First-principles data

Crystal & Symmetry & Case & Method & Substitution energy [eV] \\
\hline
tetragonal V$_2$Ir$_9$Zn & P4/mmm, no. 123 & Cr replacing vanadium ($\mathrm{Cr_{V}}$), 1 in 8 & PET-OMat-S (machine-learned potential) & 1.13 \\